At the r²SCAN level, a Si dangling bond (backed by three O) with added F near the interface of SiO2 on Si(110) (4.3 Å into the amorphous SiO2 from interface 2) (remark: one site in one model; the site was built around H, so may be tight; a lower structure may be missing; not checked against measurements) shows a binding energy (positive if bound) relative to interstitial F 5.9 Å into the amorphous SiO2 (Fermi level at the VBM of Si) of 3.65 eV, a binding energy (positive if bound) relative to interstitial F 5.9 Å into the amorphous SiO2 (Fermi level at mid-gap of Si) of 3.65 eV and a binding energy (positive if bound) relative to interstitial F 5.9 Å into the amorphous SiO2 (Fermi level at the CBM of Si) of 3.44 eV.